Crystal, Symmetry, Method, DD-r²SCANH E_g(min. direct) − E_g(fundamental) [eV]
Cu2ZnSiSe4, I-42m, DD-r2SCANH with spin-orbit coupling, 0.00
Y2MoO6, C2/c, DD-r2SCANH with spin-orbit coupling, 0.01
Ba4NaB10O18ClF2, "P2_1/c, #14", DD-r2SCANH with spin-orbit coupling, 0.00
copper gallium selenide CuGa5Se8, "C2, #5", DD-r2SCANH with spin-orbit coupling, 0.00
AgCd2InS4, Pmn21, DD-r2SCANH with spin-orbit coupling, 0.00
sodium scandium titanium oxide NaScTiO4, "Pmc2_1, #26", DD-r2SCANH, 0.02
gallium aluminum arsenide GaAl3As4, "I-43m, #217", DD-r2SCANH with spin-orbit coupling, 0.00
gamma-Y2Si2O7, P21/c, DD-r2SCANH with spin-orbit coupling, 0.07
Pb2TeO5, "C2/c, #15", DD-r2SCANH with spin-orbit coupling, 0.27
K5P3O10, "C2/c, #15", DD-r2SCANH, 0.05
calcium zinc oxide CaZnO2, "Pnma, #62", DD-r2SCANH with spin-orbit coupling, 0.06
calcium mercury zinc selenide Ca2HgZnSe4, "I-42m, #121", DD-r2SCANH with spin-orbit coupling, 0.10